Calculated properties

compound & symmetry & case & method & softest optical mode frequency at q = 0 (negative if unstable) [1/cm] \\
\hline
K2AgSbCl6 & Fm-3m & at 1 GPa & PBEsol & -66.38 \\
Pb3S2Se & I4/mmm & - & PBEsol & 29.36 \\